{"compound": "AgCu2TaS4", "space_group": "P-42m", "method": "r2SCANh", "calculated band-gap energy [eV]": 2.69}
{"compound": "antifluorite Mg2C", "method": "r²SCAN", "bulk modulus B [GPa]": 98, "measured": "bulk modulus 87 GPa (cubic)"}